DFT-LDA predicts that rock salt Zn0.67Mg0.33O with Sn on 4.17% of the cation sites and compensating vacancies on 4.17% of the cation sites (stress-free, one quasi-random Zn28Mg16Sn2O48 cell) (remark: not checked against measurements) has a lattice constant a of 4.211 Å. r²SCAN predicts that ZrO₂:Al (Pca2₁, 12.5% cation-site substitution, 3.12% of O sites vacant for charge balance) ((001) film, biaxial strain ε = -2%, one quasi-random cation arrangement in a Zr₂₈Al₄O₆₂ cell) (remark: not checked against measurements; the polar phase is strongly distorted) has a lattice constant a of 5.162 Å, a lattice constant b of 4.936 Å and a lattice constant c of 5.135 Å.